DFT results

Task: estimate the transition-state theory on r2SCAN+rVV10 result for a lone Hf ad-atom on Cu(100) (remark: this method missed its lab check on barriers; the prefactor is assumed, and may be tenfold off).
Answer: exchange rate per path with a surface atom at 25 °C 0.93 s⁻¹, exchange rate per path with a surface atom at 100 °C 270 s⁻¹, exchange rate per path with a surface atom at 250 °C 180000 s⁻¹ and exchange rate per path with a surface atom at 400 °C 6.5e+06 s⁻¹